{"formula": "Fd-3m ZnAl2O4(111) on C2/c Nb2O5(100)", "xc": "r2SCAN+rVV10 with HSE06 band edges", "valence offset (film less substrate) [eV]": 0.269, "conduction offset (film less substrate) [eV]": 2.20}
{"formula": "PdCu3(100) deposited on magnesium cyanamide (01-12)", "xc": "r2SCAN+rVV10", "remark": "this method failed a lab check: work of separation", "work of separation [J/m²]": 0.792}